Calculated properties

| Formula | Space group | Method | Remark | Second-order elastic constant C44 [GPa] | Poisson's ratio (Voigt–Reuss–Hill average) | Aggregate compressional wave velocity VP [km/s] | S-wave velocity of the polycrystalline material [km/s] | θD^el [K] |
|---|---|---|---|---|---|---|---|---|
| tetragonal Hf4Cr3 | I4/mmm, no. 139 | PET-OMat-S (machine-learned potential) | - | 34.52 | 0.313 | 3.436 | 1.793 | 229.9 |
| tetragonal Ni3PdFeMn3 | P4mm, no. 99 | MACE-MPA-0 (machine-learned potential) | doubtful: it relaxed to a cell whose proportions differ from the given one's by over 8% | 109.3 | 0.353 | 5.292 | 2.519 | 358.1 |
| AgGa4AlSe8 | P-42m | MACE-MPA-0+D3(BJ) (machine-learned potential) | - | 22.16 | 0.301 | 3.585 | 1.912 | 219.8 |
| trigonal Sn2Pb4S3Te3 | P3m1, no. 156 | PET-OMAD-S (machine-learned potential) | - | 43.18 | 0.295 | 3.219 | 1.736 | 188.5 |
| rhombohedral NbSi4C5 | R3m, no. 160 | MACE-MPA-0 (machine-learned potential) | - | 81.68 | 0.275 | 9.267 | 5.162 | 761.0 |
| tetragonal Al4V | I4/m, no. 87 | PET-OMat-S (machine-learned potential) | - | 68.95 | 0.290 | 6.845 | 3.724 | 497.6 |
| trigonal HgCd2Se2Te | P3m1, no. 156 | DFT-PBEsol | - | 12.41 | 0.365 | 3.212 | 1.481 | 159.3 |
| rhombohedral Ag5Ge | R32, no. 155 | MACE-MPA-0 (machine-learned potential) | - | 18.15 | 0.381 | 3.231 | 1.419 | 181.9 |
| tetragonal Au2NpGe2 | I4/mmm, no. 139 | MACE-MPA-0 (machine-learned potential) | not the ground state | 16.96 | 0.402 | 3.046 | 1.234 | 152.4 |
| tetragonal Al4IrRh3 | P4/mmm, no. 123 | SevenNet-0 (machine-learned potential) | - | 61.11 | 0.395 | 5.427 | 2.260 | 318.8 |
| tetragonal ScB4Sb5 | I-4, no. 82 | PET-MAD-S 1.6+D3(BJ) (machine-learned potential) | - | 30.09 | 0.366 | 4.363 | 2.004 | 244.6 |
| LaMgBi2 | I4/mmm | DFT-PBEsol | - | 27.29 | 0.276 | 3.098 | 1.723 | 185.8 |
| rhombohedral GaCu2PdSc4 | R-3m, no. 166 | PET-OMAD-S (machine-learned potential) | - | 38.34 | 0.306 | 5.080 | 2.684 | 346.0 |
| B2 VRu | Pm-3m | DFT-PBEsol | - | 107.7 | 0.360 | 6.355 | 2.969 | 422.2 |
| tetragonal Rb2TeO2F4 | I4/m, no. 87 | SevenNet-l3i5 (machine-learned potential) | - | 6.27 | 0.251 | 2.230 | 1.286 | 154.6 |
| rhombohedral GaNiRu2Sc4 | R-3m, no. 166 | SevenNet-0 (machine-learned potential) | - | 32.08 | 0.386 | 5.092 | 2.191 | 287.6 |
| trigonal FeMnCsO6 | P-31m, no. 162 | PET-OMat-S (machine-learned potential) | not the ground state | 10.51 | 0.355 | 3.927 | 1.859 | 245.4 |
| Y4LuSb5 | I4/m | MACE-MPA-0 (machine-learned potential) | - | 24.06 | 0.251 | 4.079 | 2.352 | 251.1 |
| hexagonal Zr6TiSc | P-6m2, no. 187 | PET-OMat-S (machine-learned potential) | - | 34.63 | 0.291 | 4.938 | 2.682 | 315.1 |
| infinite-layer NiYO2 | - | MACE-MPA-0 (machine-learned potential) | - | 37.43 | 0.308 | 6.562 | 3.453 | 502.7 |
| Nb2MoSi2 | P4/mbm | PET-OMat-S (machine-learned potential) | - | 131.7 | 0.265 | 6.953 | 3.933 | 521.7 |
| rhombohedral AlW6Ta | R-3m, no. 166 | EAM (force field) | - | 104.4 | 0.304 | 4.880 | 2.591 | 338.8 |
| tetragonal RuPbBaGe2 | I4mm, no. 107 | SevenNet-l3i5 (machine-learned potential) | - | 15.94 | 0.383 | 3.389 | 1.477 | 170.5 |
| tetragonal Al4Co3Ag | P4/mmm, no. 123 | PET-OMat-S (machine-learned potential) | - | 81.14 | 0.277 | 6.082 | 3.380 | 478.6 |